Simulation summary

compound	symmetry	case	functional	remark	result
Pd (palladium)	Fm-3m, cubic	tensile axis ∥ [100], all other σij = 0	r²SCAN	this method missed its lab check; a lower, probably false magnetic state was set aside; in r2SCAN an instability sets in before the peak	ideal tensile strength (ITS, first local maximum in true stress) 24.4 GPa; normalised ideal strength σid/E 0.373
fcc Cu Σ5(210)[001] symmetric tilt grain boundary with substitutional Mg	-	one Mg atom per 0.14 nm² of GB area, tension normal to the GB at 0 K, lateral lattice parameters fixed, 30-site bicrystal, minimum width 3.6 Å, GB spacing 12 Å	RPBE	not checked against measurements; usually a few % past an instability	theoretical tensile strength (peak normal stress) 10.8 GPa
GaSb (gallium antimonide)	F-43m, cubic	relaxed [100] tensile loading at a fixed hydrostatic pressure of −2 GPa, stress and strain measured from equilibrium at that pressure	RPBE	not checked against measurements	ideal tensile strength (ITS, first local maximum in true stress) 8.38 GPa; critical engineering strain εc at peak tensile stress 30 %
Ge	Fd-3m	ordered alloy with S on 1 of 16 Ge sites, neutral Ge15S cell of symmetry R3m, in tension along [111], other stresses relaxed	RPBE	not checked against measurements; earlier instabilities weren't tested	ideal tensile strength (ITS, first local maximum in true stress) 7.69 GPa; critical engineering strain εc at peak tensile stress 17.5 %; change in ideal tensile strength relative to the pure host -29.5 %
ZrN	Fm-3m	in tension along [210], other stresses relaxed	PBEsol	the same calculation in r2SCAN missed its lab check	ideal tensile strength (ITS, first local maximum in true stress) 33.9 GPa
W (tungsten)	Im-3m, cubic	ordered alloy formed by replacing 1 out of every 16 W atoms with Mg, neutral W15Mg supercell, space group Pm-3m, uniaxial tension along [100], transverse stresses relaxed	PBEsol	not checked against measurements; earlier instabilities weren't tested	ideal tensile strength (ITS, first local maximum in true stress) 26.0 GPa; critical engineering strain εc at peak tensile stress 15 %; change in ideal tensile strength relative to the pure host -13.0 %
AlAs (aluminum arsenide)	F-43m, cubic	tensile axis ∥ [210], all other σij = 0	HSE06 on r2SCAN geometries	the same calculation in r2SCAN missed its lab check	ideal tensile strength (ITS) estimate at the critical strain from r2SCAN 18.0 GPa
ZnSe (zinc selenide)	F-43m, cubic	tensile axis ∥ [111], all other σij = 0	r²SCAN	this method missed its lab check	ideal tensile strength (ITS, first local maximum in true stress) 10.3 GPa; normalised ideal strength σid/E 0.101
GaN	F-43m	in tension along [111], other stresses relaxed	RPBE	the same calculation in r2SCAN missed its lab check	ideal tensile strength (ITS, first local maximum in true stress) 26.2 GPa
RuSi (ruthenium monosilicide)	Pm-3m, cubic	stretched along [100] with all other stress components relaxed to a constant 8 GPa hydrostatic pressure, stress and strain in excess of their hydrostatic values	RPBE	not checked against measurements; in r2SCAN an instability sets in before the peak	ideal tensile strength (ITS, first local maximum in true stress) 27.7 GPa; critical engineering strain εc at peak tensile stress 10 %